Simulation summary

crystal & system & functional & remark & top-interface CBO shift from the stoichiometric-interface value [eV] \\
\hline
wurtzite Al$_{0.67}$Sc$_{0.33}$N(0001) film sandwiched between two Mo(110) electrodes under short-circuit boundary conditions & 8 cation planes thick, ordered alloy with zigzag chains of the rarer cation, bcc Mo strained to fit the film, abrupt single-domain model, with Al in place of all the outermost cations at its top interface, polarized toward the top interface & RPBE on r2SCAN+rVV10 geometries & not checked against measurements & -0.08 \\